DFT results

Q: What does transition-state theory on r2SCAN+rVV10 give for (cyclopentadienyl)tris(dimethylamido)hafnium adsorbed on a full inhibitor layer of trimethoxy(phenyl)silane (bound by SiPh(OMe)3 + H* → SiC8H11O2* + CH4O; 2.5 per nm²), less one molecule per cell, on amorphous HfO2 surface bearing 6.7 OH groups per nm² (at a gas pressure of 10 Pa, in a 1.19 nm² simulation cell) (remark: not checked against measurements; one patch of a glass that a learned potential made; the reference layer relaxed to a lower form; with estimated vibrations)?
A: The log10 of the equilibrium fractional coverage of the molecular (non-dissociated) precursor state at 250 °C, ignoring its reactions is -5.6.

Task: estimate the transition-state theory on optB88-vdW//r2SCAN+rVV10 result for MoO2Br2 adsorbed on a full inhibitor layer of butanethiol (bound by BuSH → C4H9S* + ½ H2; 6.1 per nm²) on W (110), bare (at a gas pressure of 10 Pa, in a 1.48 nm² simulation cell) (remark: not checked against measurements; the adsorbed precursor is ionized, so this holds only at about one per cell; with estimated vibrations).
Answer: log10 of the equilibrium fractional coverage of the molecular (non-dissociated) precursor state at 400 °C, ignoring its reactions -7.7

Q: What does transition-state theory on optB88-vdW//r2SCAN+rVV10 give for MoCl5 adsorbed on a full inhibitor layer of phenol (bound by phenol → C6H5O* + ½ H2; 5.6 per nm²) on TiN(100) (clean surface) (at a gas pressure of 10 Pa, in a 1.78 nm² simulation cell) (remark: not checked against measurements; its electronic state is in doubt; the adsorbed precursor is ionized, so this holds only at about one per cell; with estimated vibrations)?
A: The log10 of the equilibrium fractional coverage of the molecular (non-dissociated) precursor state at 400 °C, ignoring its reactions is -4.2.

Task: estimate the transition-state theory on optB88-vdW//r2SCAN+rVV10 result for H2 adsorbed on a full inhibitor layer of isopropanol (bound by iPrOH → C3H7O* + ½ H2; 3.8 per nm²) on Ru (0001), bare (at a gas pressure of 10 Pa, in a 1.57 nm² simulation cell) (remark: r2SCAN+rVV10 missed its lab check on layers' densities and losses; the adsorbed molecule has a nearly broken bond).
Answer: log10 of the equilibrium fractional coverage of the molecular (non-dissociated) precursor state at 250 °C, ignoring its reactions -8.3

Task: estimate the transition-state theory on optB88-vdW//r2SCAN+rVV10 result for H2 adsorbed on a full inhibitor layer of octylphosphonic acid (bound by OctPO3H2 + OH* → PC8H18O3* + H2O; 4.1 per nm²) on amorphous SiO2 surface bearing 4.1 OH groups per nm² (at a gas pressure of 10 Pa, in a 1.45 nm² simulation cell) (remark: r2SCAN+rVV10 missed its lab check on layers' densities and losses; one patch of a glass that a learned potential made; the reference surface relaxed to a lower form; the slab has a lower form).
Answer: log10 of the equilibrium fractional coverage of the molecular (non-dissociated) precursor state at 250 °C, ignoring its reactions -8.2

Q: What does transition-state theory on optB88-vdW//r2SCAN+rVV10 give for MoCl5 adsorbed on a full inhibitor layer of FC6H4NH2 (bound by FC6H4NH2 + OH* → C6H5NF* + H2O; 3.6 per nm²) on amorphous Al2O3 surface bearing 7.2 OH groups per nm² (at a gas pressure of 10 Pa, in a 1.11 nm² simulation cell) (remark: not checked against measurements; one patch of a glass that a learned potential made; the adsorbed precursor is ionized, so this holds only at about one per cell; the slab has a lower form; with estimated vibrations)?
A: The log10 of the equilibrium fractional coverage of the molecular (non-dissociated) precursor state at 400 °C, ignoring its reactions is -5.8.

Task: estimate the transition-state theory on r2SCAN+rVV10 result for bis(ethylcyclopentadienyl)ruthenium adsorbed on a full inhibitor layer of butanoic acid (bound by nPrCOOH → C4H7O2* + ½ H2; 6.1 per nm²), less one molecule per cell, on Cu (111), bare (at a gas pressure of 10 Pa, in a 1.48 nm² simulation cell) (remark: not checked against measurements; the inhibitors move aside, over an unknown barrier; with estimated vibrations).
Answer: log10 of the equilibrium fractional coverage of the molecular (non-dissociated) precursor state at 250 °C, ignoring its reactions -9.1

Q: What does transition-state theory on HSE06-D3(BJ)//r2SCAN+rVV10 give for H2 adsorbed on amorphous Si3N4 with 4.3 NH2 and 4.3 NH per nm², carrying the product of N-H* + Ru(acac)3 → N-Ru(acac)2* + Hacac (at a gas pressure of 10 Pa, in a 2.33 nm² simulation cell) (remark: not checked against measurements; one patch of a glass that a learned potential made; the slab has a lower form)?
A: The log10 of the equilibrium fractional coverage of the molecular (non-dissociated) precursor state at 250 °C, ignoring its reactions is -7.5.